| formula | method | remark | result |
|---|---|---|---|
| a-Ti–Te–O (4.3 at.% Ti, 29 at.% Te and 66.7 at.% O) | DFT (r2SCAN) | a learned potential made the glass | static dielectric constant 26.9 |
| a-AsTeSe (atomic ratio As:Te:Se = 38:15:47) | DFT (r2SCAN) | a learned potential made the glass | static dielectric constant 14.2 |
| amorphous Si39Bi38La23 oxide | r²SCAN with HSE06's shift | a learned potential made the glass | calculated Tauc gap 3.96 eV; refractive index at 633 nm 1.997 |
| a-GeSiAsSe (atomic ratio Ge:Si:As:Se = 17:15:8:60) | r²SCAN with HSE06's shift | a learned potential made the glass | refractive index at 1550 nm 2.443 |
| amorphous Hf93Al7 oxynitride with 5% N | r²SCAN with HSE06's shift | a learned potential made the glass | calculated Tauc gap 4.78 eV; refractive index at 633 nm 2.118 |
| a-Ca–Al–Si–O–N (15.1 at.% Ca, 14.2 at.% Al, 13.8 at.% Si, 42.7 at.% O and 14.2 at.% N) | DFT (r2SCAN) | a learned potential made the glass | static dielectric constant 9.83 |
| a-Al–Hf–Sc–O (15 at.% Al, 12.4 at.% Hf, 10.1 at.% Sc and 62.5 at.% O) | DFT (r2SCAN) | a learned potential made the glass | static dielectric constant 15.8 |
| a-SiC0.613 (2.505 g/cc) | DFT (r2SCAN) | a learned potential made the glass | static dielectric constant 15.8 |
| a-In–Zn–O (33.7 at.% In, 7.9 at.% Zn and 58.4 at.% O) | r²SCAN+rVV10 | a learned potential made the glass | density 6.741 g/cm³; Young's modulus 111 GPa; mean coordination of the cations 5.39; mean bond length 2.139 Å; formation energy -1.74 eV/atom |
| amorphous Ni55Al24Ti14B7 | DFT (r2SCAN) | a learned potential made the glass | density 6.493 g/cm³; mean coordination 12.0; mean bond length 2.548 Å; formation energy -0.396 eV/atom |
| amorphous Hf74Sc26 oxide | r²SCAN+rVV10 | a learned potential made the glass | density 8.173 g/cm³; Young's modulus 143 GPa; mean coordination of the cations 6.23; mean bond length 2.104 Å; formation energy -3.75 eV/atom |
| amorphous Ge22As13Se55S10 | DFT (r2SCAN) | a learned potential made the glass | static dielectric constant 8.74 |
| a-Zr–Y–La–O (23 at.% Zr, 7.4 at.% Y, 5 at.% La and 64.6 at.% O) | DFT (r2SCAN) | a learned potential made the glass | static dielectric constant 23.4 |
| a-Si:H (51 at.% Si and 49 at.% H, 1.801 g/cc) | r²SCAN with HSE06's shift | a learned potential made the glass; this method failed a lab check: refractive index | refractive index at 633 nm 2.851 |
| a-Ge3AsTe6 | r²SCAN+rVV10 | a learned potential made the glass | density 5.295 g/cm³; Young's modulus 21.7 GPa; mean coordination 2.72; mean bond length 2.650 Å; formation energy 0.0643 eV/atom |
| a-GeAsSe (atomic ratio Ge:As:Se = 29:29:42) | DFT (r2SCAN) | a learned potential made the glass | static dielectric constant 13.9 |